First-principles data

1. amorphous SiO2 with an areal fluorine density of 4.1 atoms/nm², etch step (*O)SiF3 + HF(g) → *OH + SiF4(g) (HF breaking the last Si-O back bond; once the site has reacted with 2 HF), Si site with initial Si-F bond lengths of 1.56, 1.57 and 1.57 Å and Si-O of 1.60 Å, cleavage of the 1.60 Å bond, 1.45 nm² surface cell: HSE06-D3(BJ)//r2SCAN+rVV10 (remark: not checked against measurements; one patch of a glass that a learned potential made; one site of one small amorphous model; the surface is metastable, as it has a lower form) energy change on adsorption of the intact reactant (negative if bound) -0.35 eV, reaction energy from separated reactants to separated products 0.03 eV, E(adsorbed products) − E(separated reactants) -0.31 eV, energy required to desorb the volatile reaction product 0.34 eV